Calculated properties

Crystal & System & Method & Remark & Net W growth per cycle (100 °C) [atoms/nm²] & Net W growth per cycle (200 °C) [atoms/nm²] \\
\hline
three-reactant thermal ALD of tungsten on the W(110) facet, with a W(C$_6$H$_6$)$_2$ dose, then an O$_3$ dose, then a H$_2$ dose & doses: 10 Pa for 2 s then 100 Pa for 10 s then 100 Pa for 10 s, with 5 s purges & a mean-field microkinetic model on optB88-vdW//rev-vdW-DF2 (worse than guessing on published processes) & this model missed its lab check; the model has no sink for the precursor's carbon, so any that stays limits growth; saturation is unsure, as dense layers rebuild the surface; no growth of W, with solid W17O47 favoured; that may be false, as this functional puts deposition too far uphill; the lack of growth may be false, as a ligand can't leave in the model & 0.00 & 0.00 \\